silver indium ditelluride (AgInTe$_{2}$) (I$\bar{4}$2d), $\mathrm{Mn_{Ag}}$ defect, 1 in 8; PBEsol+DMFT; largest lasting moment of a d shell in the paramagnet 4.789 μB; largest instantaneous moment of a d shell 4.813 μB
PdBi2MnO6 (R3), Fe substituting for Mn, 1 in 4; MS-B86bl (remark: not the ground state; doubtful: the moment doesn't fit the electron count, so bands are partly filled on this k-mesh); net spin moment of the cell 13.67 μB; largest spin moment on one atom 3.663 μB
RuNb$_{8}$ (I4/mmm), (101) surface, 9.2 Å film; WC; work function 3.26 eV
MgCaBaTe$_{3}$ (Cmcm), $\mathrm{V_{Te}}$[0] defect (6-fold site), 36-atom cell, from the pure elements; rev-vdW-DF2 (remark: doubtful: it includes the strain energy of another functional's geometry); defect formation energy 3.40 eV
Ta$_{3}$Ti$_{2}$Ge$_{3}$ (P6$_{3}$/mcm), $\mathrm{Ti_{Ta}}$[0] defect, 32-atom cell, from the pure elements; mBEEF (remark: doubtful: it includes the strain energy of another functional's geometry); defect formation energy -0.91 eV
Hg$_{3}$Sr (P6$_{3}$/mmc), $\mathrm{Ba_{Sr}}$ defect, 25% Ba; r²SCAN; density of states within about 0.4 eV of the Fermi level 0.512 states/eV per atom
Al$_{3}$NiPt (P3m1); r²SCAN; density of states within about 0.2 eV of the Fermi level 0.191 states/eV per atom
Mg$_{12}$PSe$_{11}$ (R3m); GGA-PBEsol; largest spin moment on one atom 0.415 μB